DFT results

DFT-r2SCAN run on (100)-oriented FeB-type titanium monosilicide surface (space group Pnma), film thickness 6.5 Å finished: ionization energy = 3.0 eV
SCAN run on InTe (space group R3m), sheet, 3 layers (remark: doubtful) finished: electron affinity = 4.2 eV
DFT-PBE run on TiTaSi₂ (space group R-3m), neutral Tiᵢ, 28-atom simulation cell finished: density of states N(E) averaged over approximately E_F ± 0.4 eV = 0.628 states/eV per atom
SevenNet-l3i5 (machine-learned potential) run on RhCuAl₂ (space group Pmm2), neutral Rh_{Al} (next to 6 Cu and 2 Rh), 24-atom simulation cell, with respect to the elemental phases (remark: doubtful: it relaxed to a cell whose proportions differ from the given one's by over 8%) finished: formation energy = 0.0 eV
LAK run on BiAsO4 (space group I41/a), (001) surface, 11.6 Å film finished: electron affinity = 4.3 eV
DFT-PBE run on Y₄ScInN₆ (space group Cm) finished: cell volume per atom = 14 Å³ per atom
DFT-PBE run on (10-10)-oriented PdCo₂ surface (space group P-3m1), film thickness 4.6 Å finished: mean NN distance = 2.386 Å, slab thickness between the outermost nuclei = 3.167 Å, closest atom–atom distance = 2.282 Å
DFT-r2SCAN run on PbSnS2 (space group Amm2), neutral S-on-Pb antisite, 24-atom cell finished: net spin magnetic moment per cell = 2 μB, maximum site-projected spin moment = 0.624 μB